GGA-PBEsol gives AgSn₂InTe₄ (space group Imma) (Imma-ordered, unlike-pair fraction 46%) a V/N of 28 A^3/atom.
TPSSh predicts that GeAsSe (space group Pnna) (+3% strain applied along the [100] axis) has a calculated smallest valence-to-conduction band gap at the same k-point of 2.218 eV.